Hf7Ni9Ti2 (space group #8) by MACE-MPA-0 (machine-learned potential) (remark: doubtful: the cell and its end members may not have kept one structure) -> energy of mixing from NiTi and NiHf in the P31m structure 10.79 meV/atom